Calculated properties

compound & symmetry & method & real part of the relative permittivity at 633 nm & imaginary part of the dielectric constant at a wavelength of 633 nm \\
\hline
Fe3NiN & Pm-3m & r2SCAN meta-GGA & 3.1 & 16 \\
AgAl$_2$ & P3m1, trigonal & r2SCAN meta-GGA & -29 & 25 \\
ScSe$_2$Y & R3m, rhombohedral & r2SCAN meta-GGA & -5.3 & 6.5 \\
Ni6CuAl5 & Immm & r2SCAN meta-GGA & -2.7 & 9.5 \\
IrTe$_4$Ti & P2/m, monoclinic & r²SCAN+rVV10 & 7.6 & 15 \\
As$_2$CaNi & P4/nmm, tetragonal & r2SCAN meta-GGA & -8.9 & 8.5 \\
C2GaTaTi2 & P63/mmc, #194 & r2SCAN meta-GGA & 2.1 & 22 \\
Ba4Ag2O & I4/mmm & r2SCAN meta-GGA & -1.2 & 4.8 \\
GaThZn$_3$ & I4mm, tetragonal & r2SCAN meta-GGA & -0.80 & 27 \\
Al$_{13}$Mo$_2$ & P$\bar{1}$, triclinic & r2SCAN meta-GGA & 15 & 35 \\
AlFe$_6$Si$_5$ & Immm, orthorhombic & r2SCAN meta-GGA & 13 & 15 \\
Ni3Cu & P63/mmc & r2SCAN meta-GGA & -13 & 20 \\
RuY$_6$Zn$_5$ & Cmmm, orthorhombic & r2SCAN meta-GGA & 3.1 & 16 \\
GaPt$_2$RhSn$_2$Y$_3$ & Amm2, orthorhombic & r2SCAN meta-GGA & 11 & 17 \\
C$_2$Cr$_2$Y & Fddd, orthorhombic & r2SCAN meta-GGA & 3.0 & 16 \\
ordered GeTe$_{0.5}$Se$_{0.5}$ & Pm, monoclinic & r²SCAN+rVV10 & 5.4 & 41 \\
Pt$_2$Sc$_3$Zn$_3$ & P$\bar{6}$2m, hexagonal & r2SCAN meta-GGA & -4.0 & 16 \\
Au$_2$PtSc & P4mm, tetragonal & r2SCAN meta-GGA & 14 & 15 \\
CuInPr & P$\bar{6}$2m, hexagonal & r2SCAN meta-GGA & 4.0 & 21 \\
LaIrGeSi2 & I4mm & r2SCAN meta-GGA & 0.36 & 22 \\
ordered YGa$_{0.5}$Al$_{0.5}$ & Fm$\bar{3}$m, cubic & r2SCAN meta-GGA & -2.7 & 31 \\
Bi$_3$Nb$_{12}$Ta & Pmmm, orthorhombic & r2SCAN meta-GGA & 0.32 & 29 \\
AuPd$_2$Sb & Fm$\bar{3}$m, cubic & r2SCAN meta-GGA & 1.7 & 17 \\
hcp europium & - & r2SCAN meta-GGA & -1.6 & 14 \\
LaPd$_2$PtSi & P4mm, tetragonal & r2SCAN meta-GGA & -2.9 & 14 \\
Ru$_4$Sn$_3$Ti & I4/mmm, tetragonal & r2SCAN meta-GGA & 18 & 20 \\
NbZr$_5$ & P$\bar{6}$2m, hexagonal & r2SCAN meta-GGA & -6.9 & 32 \\
Tc3P & I-42m & r2SCAN meta-GGA & 1.5 & 39 \\
Au$_2$BiPb & Amm2, orthorhombic & r2SCAN meta-GGA & -16 & 19 \\
CuO$_6$RhSr$_2$ & I4/m, tetragonal & r2SCAN meta-GGA & -0.85 & 10 \\
Rh$_6$Si$_4$Sr & P$\bar{6}$m2, hexagonal & r2SCAN meta-GGA & 4.1 & 23 \\
AuBa$_2$In$_3$Sn$_4$ & P$\bar{4}$m2, tetragonal & r2SCAN meta-GGA & -3.5 & 23 \\